compound  space group  theory  remark  result
ordered InAs$_{0.5}$P$_{0.5}$  I$\bar{4}$2d  HSE06 with spin–orbit coupling  -  undoped conductivity σ divided by scattering time τ at 600 K 0.00065 ×10¹⁸ per Ω m s; undoped conductivity σ divided by scattering time τ at 900 K 0.021 ×10¹⁸ per Ω m s
H$_{14}$Mg$_3$Yb$_4$  P$\bar{6}$2m  r2SCAN with spin–orbit coupling  The undoped crystal's own electrons and holes change the coefficient by 10 μV/K or more up to 10¹⁹ per cm³ at 300 K, up to 10²¹ at 600 K and up to 10²¹ at 900 K, and the second set's often at heavier doping and lower temperature too. Those values, of which some even have their sign reversed, hang on the gap, and on giving electrons and holes the same relaxation time. r2SCAN usually makes a gap too narrow. HSE06 gives these bands a gap of 1.83 eV; The holes are so heavy that they may hop rather than move in bands, which the calculation assumes  undoped conductivity σ divided by scattering time τ at 300 K 0.017 ×10¹⁸ per Ω m s; undoped conductivity σ divided by scattering time τ at 600 K 1.8 ×10¹⁸ per Ω m s; undoped conductivity σ divided by scattering time τ at 900 K 8.4 ×10¹⁸ per Ω m s
ordered ZrTe$_{0.5}$S$_{1.5}$  C2/m  r2SCAN with spin–orbit coupling  The undoped crystal's own electrons and holes change the coefficient by 10 μV/K or more up to 10¹⁹ per cm³ at 300 K, up to 10²⁰ at 600 K and up to 10²⁰ at 900 K, and the second set's often at heavier doping and lower temperature too. Those values hang on the gap, and on giving electrons and holes the same relaxation time. r2SCAN usually makes a gap too narrow. HSE06 gives these bands a gap of 0.39 eV  conductivity-to-relaxation-time ratio (undoped, most conductive direction, 300 K) 1.1 ×10¹⁸ per Ω m s; conductivity-to-relaxation-time ratio (undoped, most conductive direction, 600 K) 8.0 ×10¹⁸ per Ω m s; conductivity-to-relaxation-time ratio (undoped, most conductive direction, 900 K) 19 ×10¹⁸ per Ω m s; undoped electrical conductivity over relaxation time along the second principal axis at 300 K 0.65 ×10¹⁸ per Ω m s; undoped electrical conductivity over relaxation time along the second principal axis at 600 K 3.9 ×10¹⁸ per Ω m s; undoped electrical conductivity over relaxation time along the second principal axis at 900 K 7.8 ×10¹⁸ per Ω m s
HfIn$_2$S$_3$  P2$_1$/m  r2SCAN with spin–orbit coupling  The undoped crystal's own electrons and holes change the coefficient by 10 μV/K or more up to 10¹⁹ per cm³ at 300 K, up to 10²⁰ at 600 K and up to 10²⁰ at 900 K, and the second set's often at heavier doping and lower temperature too. Those values, of which some even have their sign reversed, hang on the gap, and on giving electrons and holes the same relaxation time. r2SCAN usually makes a gap too narrow. HSE06 gives these bands a gap of 0.11 eV  electrical conductivity divided by relaxation time (undoped, third-best conducting axis, 300 K) 0.36 ×10¹⁸ per Ω m s; electrical conductivity divided by relaxation time (undoped, third-best conducting axis, 600 K) 1.0 ×10¹⁸ per Ω m s; electrical conductivity divided by relaxation time (undoped, third-best conducting axis, 900 K) 1.5 ×10¹⁸ per Ω m s
S$_2$Ti  R$\bar{3}$m  r2SCAN with spin–orbit coupling  The undoped crystal's own electrons and holes change the coefficient by 10 μV/K or more up to 10¹⁹ per cm³ at 300 K, up to 10²⁰ at 600 K and up to 10²⁰ at 900 K, and the second set's often at heavier doping and lower temperature too. Those values hang on the gap, and on giving electrons and holes the same relaxation time. r2SCAN usually makes a gap too narrow. HSE06 gives these bands a gap of 0.61 eV  undoped conductivity σ divided by scattering time τ at 300 K 0.28 ×10¹⁸ per Ω m s; undoped conductivity σ divided by scattering time τ at 600 K 3.0 ×10¹⁸ per Ω m s; undoped conductivity σ divided by scattering time τ at 900 K 8.6 ×10¹⁸ per Ω m s
CaN$_2$SrZn  I4mm  HSE06 with spin–orbit coupling  -  undoped electrical conductivity over relaxation time along the a axis at 900 K 0.00034 ×10¹⁸ per Ω m s; intrinsic c-axis conductivity per unit relaxation time (σ$_c$/τ) at T = 900 K 0.00017 ×10¹⁸ per Ω m s
OS$_3$Zn$_4$  P$\bar{4}$3m  r2SCAN with spin–orbit coupling  -  undoped conductivity σ divided by scattering time τ at 900 K 0.00067 ×10¹⁸ per Ω m s
CaIr$_2$P$_2$  P3$_2$21  r2SCAN with spin–orbit coupling  The undoped crystal's own electrons and holes change the coefficient by 10 μV/K or more up to 10¹⁸ per cm³ at 300 K, up to 10²⁰ at 600 K and up to 10²⁰ at 900 K, and the second set's often at heavier doping and lower temperature too. Those values, of which some even have their sign reversed, hang on the gap, and on giving electrons and holes the same relaxation time. r2SCAN usually makes a gap too narrow. HSE06 gives these bands a gap of 0.57 eV  undoped electrical conductivity over relaxation time along the a axis at 300 K 0.0055 ×10¹⁸ per Ω m s; undoped electrical conductivity over relaxation time along the a axis at 600 K 0.41 ×10¹⁸ per Ω m s; undoped electrical conductivity over relaxation time along the a axis at 900 K 2.1 ×10¹⁸ per Ω m s; intrinsic c-axis conductivity per unit relaxation time (σ$_c$/τ) at T = 300 K 0.0083 ×10¹⁸ per Ω m s; intrinsic c-axis conductivity per unit relaxation time (σ$_c$/τ) at T = 600 K 0.63 ×10¹⁸ per Ω m s; intrinsic c-axis conductivity per unit relaxation time (σ$_c$/τ) at T = 900 K 3.3 ×10¹⁸ per Ω m s